ordered Hf0.5Zr0.5O2 (Pc), S at the O position (S_O), on the O sublattice with 2 Hf and 2 Zr neighbours, average bond length 2.19 Å, total magnetization 1 μB for q = +5 and 0 μB for q = +4, in a metastable structure at q = +5 by HSE06 (remark: it has rearranged away from the named sites; one charge is never the lowest (negative U); an unsure charge correction; a lower structure may be missing; such values missed their lab check) -> relaxation energy in charge state +5, from the equilibrium geometry of charge state +4 0.88 eV, mean number of phonons emitted (Huang–Rhys factor) on relaxing in charge state +5 from the charge +4 geometry 24, ħΩ (charge +5, +5/+4 configuration coordinate) 28 meV, relaxation energy in charge state +4, from the equilibrium geometry of charge state +5 1.13 eV, mean number of phonons emitted (Huang–Rhys factor) on relaxing in charge state +4 from the charge +5 geometry 31, ħΩ (charge +4, +5/+4 configuration coordinate) 31 meV
baddeleyite-type hafnium oxide, oxygen–hafnium divacancy (V_O–V_Hf), O site with 3 Hf ligands, mean bond length 2.08 Å, net spin moment 0 μB when the charge is -2 and 1 μB when it is -3, metastable geometry at charge -3 by HISS (remark: from an extrapolated curve; such values missed their lab check) -> relaxation energy in charge state -3, from the equilibrium geometry of charge state -2 1.47 eV, mean number of phonons emitted (Huang–Rhys factor) on relaxing in charge state -3 from the charge -2 geometry 47